Q: What does r2SCAN give for BaHCl (#129)?
A: The bulk-to-shear modulus ratio is 1.87, the longitudinal speed of sound is 3.86 km s⁻¹, the transverse sound velocity is 2.16 km s⁻¹, the Debye-averaged speed of sound is 2.40 km s⁻¹, the Debye characteristic temperature is 250 K and the amorphous limit of the lattice thermal conductivity is 0.56 W/(m·K).

Task: estimate the r2SCAN result for the Mg-Ag-Ga compound MgAg6Ga (#2).
Answer: atomic volume 18.0 A^3/atom

Task: estimate the r2SCAN result for hafnium tin arsenide (HfSnAs2) (#187).
Answer: N(EF) 0.17 per eV per atom

Q: What does r2SCAN give for palladium gold antimonide (Pd9AuSb2) (#123)?
A: The average Bader volume of Pd is 15.6 Å³, the average Bader volume of Au is 17.8 Å³ and the average Bader volume of Sb is 16.8 Å³.

Task: estimate the r2SCAN result for CaZnSbF (P4/nmm).
Answer: atomic volume 19.9 A^3/atom

Task: estimate the r2SCAN result for the Y-Mg-In compound Y3MgIn (#63).
Answer: number of electrons outside the atoms per formula unit 0.28

Q: What does r²SCAN+U shifted to the HSE06 gap give for strontium gadolinium chromium oxide (SrGdCrO4) (#107)?
A: The absorption threshold for vertical transitions at α = 1 μm⁻¹ is 4.40 eV, the calculated E_onset − Eg is 0.32 eV, the absorption threshold for vertical transitions at α = 10 μm⁻¹ is 4.75 eV, the absorption coefficient at 589 nm from direct transitions is 0.00 per μm and the ideal solar cell efficiency η (thickness L = 0.5 μm, direct absorption) is 0.0 %.

Q: What does r2SCAN give for mullite-type Bi2Ga4O9?
A: The elastic constant C44 is 68.3 GPa, the elastic constant C55 is 45.3 GPa and the elastic constant C66 is 77.3 GPa.